orthorhombic InGaAlSb3 (indium gallium aluminum antimonide) [Imm2], +1% uniaxial strain along [001] by PBE+D3 -> E(ε) − E(0) 0.458 meV/atom, uniaxial stress (+ tensile, − compressive) 0.472 GPa
orthorhombic Sn2Si3CGe4 [Imm2], +2% biaxial strain in the (001) plane, other dimensions held by PET-OMAD-S (machine-learned potential) -> E(ε) − E(0) 8.710 meV/atom, avg. in-plane stress (+ = tension) 3.142 GPa
ZnWO4 [P2/c], +1.5% uniaxial strain along [100] by MACE-MPA-0 (machine-learned potential) -> E(ε) − E(0) 1.072 meV/atom, uniaxial stress (+ tensile, − compressive) 1.977 GPa
hexagonal BN (boron nitride) [P-6m2], +3% uniaxial strain along [11-20], other dimensions held by rev-vdW-DF2 -> E(ε) − E(0) 20.69 meV/atom, uniaxial stress (+ tensile, − compressive) 24.60 GPa
monoclinic Cu6SbAsS8 [Pm], +2.4% biaxial strain in the (100) plane, other dimensions held by PET-OMAD-S (machine-learned potential) -> E(ε) − E(0) 11.27 meV/atom, avg. in-plane stress (+ = tension) 3.911 GPa
Co3NiSi4 [R3], +1.5% biaxial strain in the (0001) plane, other dimensions held by GFN1-xTB (tight binding) -> E(ε) − E(0) 6.144 meV/atom, avg. in-plane stress (+ = tension) 5.109 GPa
cubic AlB3P4 [P-43m], +1.5% uniaxial strain along [111], other dimensions held by PBE -> E(ε) − E(0) 2.758 meV/atom, uniaxial stress (+ tensile, − compressive) 4.164 GPa
monoclinic intermetallic Fe7Co5Ni2 [P2/m], +2% biaxial strain in the (001) plane by PET-OMat-S (machine-learned potential) -> E(ε) − E(0) 5.683 meV/atom, avg. in-plane stress (+ = tension) 4.162 GPa
trigonal intermetallic Cu5Zn [P-3m1], +1.2% biaxial strain in the (11-20) plane by MACE-MPA-0 (machine-learned potential) -> E(ε) − E(0) 2.358 meV/atom, avg. in-plane stress (+ = tension) 2.517 GPa
WMoSe3Te [P3m1], +1% biaxial strain in the (0001) plane by PBE+D3(BJ) -> E(ε) − E(0) 2.449 meV/atom, avg. in-plane stress (+ = tension) 2.019 GPa
Ta2NbAsO10 [Amm2], -1.5% biaxial strain in the (001) plane by PBE -> E(ε) − E(0) 3.910 meV/atom, avg. in-plane stress (+ = tension) -2.556 GPa
hexagonal-diamond germanium [P63/mmc], +1.2% biaxial strain in the (10-10) plane by HSE06 (remark: doubtful: it includes the strain energy of another functional's geometry) -> E(ε) − E(0) 4.125 meV/atom
Rb6AuCuO2 [P-6m2], +1.2% biaxial strain in the (0001) plane by PET-MAD-S 1.6 (machine-learned potential) -> E(ε) − E(0) 0.662 meV/atom, avg. in-plane stress (+ = tension) 0.243 GPa
ZrOS [P213], +1.5% biaxial strain in the (001) plane by PET-OMAD-S (machine-learned potential) -> E(ε) − E(0) 4.276 meV/atom, avg. in-plane stress (+ = tension) 3.012 GPa
1T-hafnium diselenide [P-3m1], +0.8% uniaxial strain along [11-20] by PET-MAD-S 1.6+D3(BJ) (machine-learned potential) -> E(ε) − E(0) 0.517 meV/atom, uniaxial stress (+ tensile, − compressive) 0.839 GPa
trigonal ordered Sn0.25Ge0.75 [P-3m1], +4.5% biaxial strain in the (0001) plane, other dimensions held by GFN1-xTB (tight binding) -> E(ε) − E(0) 40.13 meV/atom, avg. in-plane stress (+ = tension) 4.771 GPa
rutile tin dioxide, +1.2% biaxial strain in the (110) plane by PBEsol -> E(ε) − E(0) 5.400 meV/atom, avg. in-plane stress (+ = tension) 5.751 GPa
monoclinic ordered GaTe0.25Se0.75 [P2/m], +4.5% biaxial strain in the (001) plane, other dimensions held by PET-MAD-S 1.6+D3(BJ) (machine-learned potential) -> E(ε) − E(0) 33.57 meV/atom, avg. in-plane stress (+ = tension) 4.189 GPa
CoAuSi2 [Pmn21], -3.6% uniaxial strain along [100] by SevenNet-0 (machine-learned potential) (remark: doubtful: it relaxed to a cell whose proportions differ from the given one's by over 8%) -> E(ε) − E(0) 3.176 meV/atom, uniaxial stress (+ tensile, − compressive) -2.146 GPa
orthorhombic ordered In0.5Ga0.5Se [I222], +2.4% biaxial strain in the (001) plane by PET-OMAD-S (machine-learned potential) -> E(ε) − E(0) 5.662 meV/atom, avg. in-plane stress (+ = tension) 1.488 GPa
Ga3NO3 [P63/m], +2.4% biaxial strain in the (10-10) plane by PET-MAD-S 1.6 (machine-learned potential) -> E(ε) − E(0) 9.962 meV/atom, avg. in-plane stress (+ = tension) 5.142 GPa
orthorhombic YIn3N4 (yttrium indium nitride) [Cmmm], +1.5% biaxial strain in the (100) plane, other dimensions held by MACE-MPA-0 (machine-learned potential) -> E(ε) − E(0) 6.757 meV/atom, avg. in-plane stress (+ = tension) 5.206 GPa
β-NiZn [Pm-3m], -2.4% uniaxial strain along [001] by r2SCAN (remark: doubtful) -> E(ε) − E(0) 0.158 meV/atom
hexagonal lithium peroxide [P63/mmc], +0.8% uniaxial strain along [11-20] by PET-OMat-S (machine-learned potential) -> E(ε) − E(0) 0.205 meV/atom, uniaxial stress (+ tensile, − compressive) 1.062 GPa
orthorhombic intermetallic Fe3Pt4Ni5 [Pmmm], +2.4% uniaxial strain along [001], other dimensions held by EAM (force field) -> E(ε) − E(0) 4.872 meV/atom, uniaxial stress (+ tensile, − compressive) 5.356 GPa
Sn2GeTe3 [P-3m1], +1.2% uniaxial strain along [1-100] by PET-OMAD-S (machine-learned potential) -> E(ε) − E(0) 0.555 meV/atom, uniaxial stress (+ tensile, − compressive) 0.501 GPa
monoclinic intermetallic Zn2Al5 [C2/m], -3% biaxial strain in the (001) plane by r2SCAN (remark: doubtful) -> E(ε) − E(0) 8.315 meV/atom
trigonal HfTaAlC (hafnium tantalum aluminum carbide) [P-3m1], -2.4% uniaxial strain along [0001] by PET-MAD-S 1.6 (machine-learned potential) -> E(ε) − E(0) 7.690 meV/atom, uniaxial stress (+ tensile, − compressive) -6.441 GPa
TaNb3P4 [C2], +1.5% uniaxial strain along [100] by WC -> E(ε) − E(0) 4.109 meV/atom, uniaxial stress (+ tensile, − compressive) 5.640 GPa
tetragonal InGaAl2P4 (indium gallium aluminum phosphide) [P-42m], -2.4% uniaxial strain along [001] by GFN1-xTB (tight binding) -> E(ε) − E(0) 2.365 meV/atom, uniaxial stress (+ tensile, − compressive) -1.336 GPa
rhombohedral Ta5W2C7 (tantalum tungsten carbide) [R-3m], +0.75% biaxial strain in the (0001) plane by PET-OMat-S (machine-learned potential) -> E(ε) − E(0) 1.875 meV/atom, avg. in-plane stress (+ = tension) 3.760 GPa
B1 yttrium nitride, -4.5% uniaxial strain along [110] by LDA -> E(ε) − E(0) 30.19 meV/atom, uniaxial stress (+ tensile, − compressive) -15.55 GPa